DFT results

CuAlTiS4 (space group Imma), neutral Ti antisite on the Al site (TiAl), 28-atom cell, chemical potentials of the pure elements; DFT-PBEsol; ΔE_f: -1.18 eV
Y6CuBi2 (space group P31m), neutral Bi interstitial, 27-atom cell, from the pure elements; hybrid DFT (HSE06) (remark: doubtful: it includes the strain energy of another functional's geometry); ΔE_f: -0.23 eV
Ca2LaAlN (space group P4/mmm), neutral Ca antisite on the La site (CaLa), 30-atom cell, chemical potentials of the pure elements; DFT (r2SCAN); ΔE_f: 0.59 eV
WMo3Se7Te (space group Pm), neutral H interstitial, 24-atom cell, from the pure elements; DFT-PBEsol (remark: doubtful: it includes the strain energy of another functional's geometry); ΔE_f: 0.70 eV